When a C atom (in CHF2; bonded to H and 2 F, and to Ru of the surface) of reacted CF2 (turned into CHF2 (with H from the slab, on Ru)) on Ru(0001), with a full layer of H in fcc hollows (coverage 0.99 per nm²) is calculated with RPBE ΔSCF on r2SCAN+rVV10 geometries (remark: its lab check passed, but had no case like this; other products may be lower), the Fermi-referenced C 1s XPS binding energy calibrated to a single measured peak is 287.07 eV.
When Ta at an interstitial site (Ta_{i}) in 4H-CSi (4H polytype, charge 0, spin 1/2, about C3v symmetry, nucleus: Si with 4 C at 1.86 to 2.00 Å and 1 Ta at 2.47 Å, 2.47 Å from the atom with the most spin, mean of 3 alike) is calculated with DD-PBE0 on HSE06 geometries, the Voronoi atomic spin population ρ is 0.047 electrons.
We ran hybrid DFT (HSE06) on Sc on Ga's site next to a vacancy of Ga in wurtzite GaN (space group P63mc) (net spin 2 μB at charge -1 and 1 μB at charge -2) (remark: the carrier changes its orbital on the way; such barriers missed their lab check, and real ones can be far lower) and found that its Marcus barrier for conduction-band electron capture by the -1 charge state is 0.30 eV and its nonradiative hole capture barrier in the Marcus approximation, charge state -2 before capture is 0.65 eV.
We ran optB88-vdW//r2SCAN+rVV10 on the reaction MoCl5 → MoCl4* + Cl* at a full inhibitor layer of 3-hexyne (bound by hexyne → C6H9* + ½ H2; 3.4 per nm²) on bare W(110) (1.48 nm² cell) (remark: not checked against measurements; the inhibitors move aside, over an unknown barrier) and found that its reaction energy to the adsorbed products, relative to the separated reactants is 0.27 eV.
We ran rev-vdW-DF2 on an adatom of F on free-standing monolayer 2H-MoS2 and found that its preferred charge state when the Fermi level lies at the middle of the band gap is 0.00 e.
We ran hybrid DFT (HSE06) on Lu+Ta co-substituted Hf0.5Zr0.5O2 with the tetragonal P42/nmc structure (cation-site fractions: 3.12% Lu, 3.12% Ta) (σ = 0, single SQS configuration, Hf15Zr15LuTaO64) (remark: not checked against measurements) and found that its short lattice constant of the pseudocubic cell is 5.069 Å, its intermediate axis length of the pseudocubic unit cell is 5.071 Å and its longest edge of the pseudocubic cell is 5.202 Å.
When Ti(N(CH3)2)2Cl2 + AlI2 → Ti(N(CH3)2)2Cl + AlClI2 (all species adsorbed on Al3Ti(110), Al termination) is calculated with rev-vdW-DF2 (remark: further bonds break past the saddle), the stretched Ti-Cl bond length in the TS geometry (bond breaking) is 3.41 Å, the length of the forming Cl-Al bond in the transition state is 2.40 Å, the imaginary frequency of the transition state (magnitude, rigid slab) is 56 cm⁻¹, the Bader charge on the adsorbate in the transition state (net) is -2.21 e and the ZPE correction to Ea,fwd is -0.03 eV.
We ran r2SCAN-D4//ωB97X-D3(BJ) on gaseous Ta(NMe2)3 (name: tris(dimethylamido)tantalum) (remark: not checked against measurements; the ion is at best metastable) and found that its electron affinity E(optimized neutral) − E(optimized anion) is -0.02 eV and its anion vertical detachment energy is 0.18 eV.
We ran scalar-relativistic CCSD(T) on an isolated pair of neutral Sn and Hg atoms (lowest electronic state found, classical scattering by the repulsive part of the potential, by centre-of-mass energy) (remark: not checked against measurements) and found that its transport cross section at 100 eV is 5.87 Å² and its transport cross section at 300 eV is 3.89 Å².
When the reaction [C6H6N]* + WCl5 → Cl* + [C6H6N]WCl4 at a full inhibitor layer of aniline (bound by aniline + OH* → C6H6N* + H2O; 4.5 per nm²) on amorphous Al2O3 film surface with an areal OH density of 7.2/nm² (1.11 nm² slab cell, gas phase at 10 Pa) is calculated with transition-state theory on optB88-vdW//r2SCAN+rVV10 (remark: not checked against measurements; one patch of a glass that a learned potential made; the slab has a lower form; the top may be a constrained point on the way into the layer; with estimated vibrations), the log₁₀ of the net reaction rate per surface site (s⁻¹) at 250 °C, side reactions ignored is -21.4, the log₁₀ of the net reaction rate per surface site (s⁻¹) at 400 °C, side reactions ignored is -16.9 and the log₁₀ of the net reaction rate per surface site (s⁻¹) at 550 °C, side reactions ignored is -14.0.
When a single gas-phase pair of neutral Na and Sr atoms (lowest electronic state found, relative to the separated-atom limit) is calculated with scalar-relativistic CCSD(T) (remark: not checked against measurements), the interaction potential at an internuclear distance of 1.3 Å is 30.47 eV, the interaction potential at an internuclear distance of 1.4 Å is 21.83 eV, the interaction potential at an internuclear distance of 1.5 Å is 15.78 eV, the interaction potential at an internuclear distance of 1.6 Å is 11.59 eV, the interaction potential at an internuclear distance of 1.8 Å is 6.675 eV and the interaction potential at an internuclear distance of 2 Å is 4.195 eV.
We ran DFT (r2SCAN) on a B–P defect pair (B_{Si}–P_{Si}) in β-N4Si3 (charge 0, C1 symmetry, atom: the defect's P, with 4 N as neighbours) and found that its largest wavenumber from the one-atom partial Hessian (rest of the lattice frozen) is 659 cm⁻¹, its Einstein wavenumber along the intermediate principal axis (all other atoms fixed) is 602 cm⁻¹ and its lowest vibrational wavenumber from the single-atom partial Hessian (all other atoms frozen) is 593 cm⁻¹.
We ran B2GP-PLYP-D3(BJ)//ωB97X-D3(BJ) on the gas-phase dissociative ionization e⁻ + BMe2(NSi2H6) → BMe(NSi2H6) + CH3⁺ + 2 e⁻ (remark: not checked against measurements) and found that its 0 K thermochemical threshold energy is 14.01 eV.
When interstitial Ar in B-Ta2O5 (space group C2/c) (in the growth that favours it most, with chemical potentials relative to the elements of 0 eV for Ar) is calculated with r2SCAN with HSE06 band edges (remark: a lower state may be missing; the guest may have taken a host atom's site; not checked against measurements), the ΔEf(q = +3) with the Fermi energy at the VBM is 0.12 eV.
We ran hybrid DFT (HSE06) on a La substitutional on Ba (La_{Ba}) in tetragonal BaO3Ti (space group P4mm, tetragonal) (remark: the perfect host is probably unstable at 0 K) and found that its nearest-neighbor La-O distance (charge state +1) is 2.53 Å and its off-centre displacement of the La atom at charge +1 is 0.19 Å.
When a P substitutional on B (P_{B}) in c-BN (defect charge +2, carrier-phonon scattering not included) is calculated with HSE06 (partly with r2SCAN force constants) + T-matrix and Boltzmann transport (remark: the same calculation in r2SCAN missed its lab check on dopants that give free carriers; the defect's scattering is probably a little low), the lattice thermal conductivity at 300 K for a defect concentration of 1 × 10¹⁷ cm⁻³ is 904 W/(m K), the κL at 300 K with 1 × 10¹⁸ defects/cm³ is 894 W/(m K), the lattice thermal conductivity (LTC) with 1 × 10^19 defects/cm^3 at T = 300 K is 818 W/(m K), the 300 K lattice thermal conductivity at a defect density of 1E20 cm-3 is 544 W/(m K) and the lattice part of the thermal conductivity at 300 K with 1 × 10²¹ defects per cm³ is 246 W/(m K).
When an O atom (bonded to C and Si, and to Hf of the surface; one of 2 alike) of intact adsorbed Si(OEt)4 on am-HfO2 with a surface OH concentration of 6.7 per nm² (at a coverage of 0.84/nm²) is calculated with PBEsol ΔSCF on r2SCAN+rVV10 geometries (remark: its lab check passed, but had no case like this; one small patch, and a learned potential made the glass; a bond of the surface opens), the O 1s binding energy (referenced to the vacuum level of the adsorbate-free surface, calibrated to one measured line) is 537.29 eV and the binding energy offset of the oxygen 1s photoemission peak from the substrate's own peak is 2.78 eV.
We ran r2SCAN with HSE06 band edges on S on O's site in HfZrO4 (space group P-1) (an ordered alloy, on the 2i site with 1 Hf + 2 Zr + 1 O neighbours at a mean 2.20 Å, in the growth that favours it most, with chemical potentials relative to the elements of -0.11 eV for S and -2.95 eV for O) (remark: not checked against measurements) and found that its ΔEf(q = +3) with the Fermi energy at the VBM is -2.76 eV, its ΔEf(q = +2) with the Fermi energy at the VBM is -1.73 eV, its ΔEf(q = +1) with the Fermi energy at the VBM is 0.63 eV, its ΔEf(q = 0) with the Fermi energy at the VBM is 2.23 eV and its formation energy (EF = Eg/2) is 2.23 eV.
We ran ωB97M-V/SMD//B3LYP-D4 with no outer waters on aqueous [TaF4(OH)2]⁻ (octahedral, singlet) and found that its IAO net charge q(Ta) is 2.14 e, its mean IAO charge of the coordinated fluorine atoms is -0.58 e, its average intrinsic atomic orbital (IAO) charge per OH ligand is -0.41 e and its net atomic charge of the most positive H from IAO population analysis is 0.416 e.
We ran transition-state theory on r2SCAN+rVV10 on the reaction Si-CH3 + H2O → Si-OH + CH4 of one molecule with one Si-CH3 bond in organosilicate glass (SiCOH) with CH3/Si = 1 (Si22C22O33H66 model) (attack on Si bonded to 3 O and 1 C, cleaving one typical 1.84 Å bond to C that carries 3 H and 1 Si, at 109°, 112° and 112° to that bond) (remark: not checked against measurements; the glass is a bond-switching model; may be several orders of magnitude too high; no tunnelling or back reaction) and found that its common logarithm of the rate constant in s⁻¹ at T = 25 °C, given a molecule neighboring the bond is -20.1 and its reaction rate per bond at 25 °C in equilibrium with a gas reservoir at 1 bar (log10 of the value in s⁻¹) is -23.9.
When a Sb substitutional on Si (Sb_{Si}) in quartz (O2Si) (space group P3_221, trigonal) (most stable configuration of each charge state) is calculated with DD-r2SCAN (remark: the supercell may bias an open shell's anisotropy; not checked against measurements), the algebraically smallest eigenvalue of Pij, the elastic dipole tensor, in the 0 charge state (positive if the crystal expands) is -0.4 eV, the median of the three elastic dipole tensor eigenvalues for the defect with charge 0 (positive when the crystal tends to expand) is 1.6 eV and the largest eigenvalue of the defect force-dipole tensor at charge 0 (positive when the defect expands the lattice) is 10.2 eV.
We ran transition-state theory on r2SCAN+rVV10 (no better than guessing on published processes) on the initial uptake of dicarbonyl(cyclopentadienyl)cobalt after the inhibitor bis(dimethylamino)dimethylsilane (100 Pa; a full layer wherever it stays) on bare Ru(0001) surface versus a methylated amorphous SiO2 surface used to model SiOCH, with 2.8 Si-CH3 and 1.4 OH per nm² (at 10 Pa precursor) (remark: this method missed its lab check on sticking probabilities; first steps on ideal surfaces, not a film's selectivity; one patch of a glass that a learned potential made; the slab may have a lower form; this approach missed its lab check on selectivity; uptake on Ru(0001) is rough) and found that its log10 of the ratio of the uptake rate on Ru(0001) to that on SiOCH at 150 °C is 16.4, its log10 of the ratio of the uptake rate on Ru(0001) to that on SiOCH at 250 °C is 13.2 and its log10 of the ratio of the uptake rate on Ru(0001) to that on SiOCH at 350 °C is 11.1.
We ran PBE0-D3(BJ)//ωB97X-D3(BJ) on the gas-phase dissociative ionization e⁻ + ZnEt(NHtBu) → ZnEt⁺ + NHtBu + 2 e⁻ (remark: not checked against measurements) and found that its 0 K thermochemical threshold energy is 10.14 eV.
When the H_i-O_i defect pair in cubic Cu (space group Fm-3m, cubic) (periodic simulation cell of 108 sites) is calculated with DFT (r2SCAN), the pair separation r(H–O) for the most stable structure identified is 2.64 Å.